Simulation summary

Calculations on the Cr_Ga defect in corundum-type Ga2O3 with r2SCAN with HSE06 band edges (remark: such peaks were too low in GaN; this method missed its lab check on levels) yield an emission maximum assuming radiative electron capture by a center of charge +1 of 1.79 eV.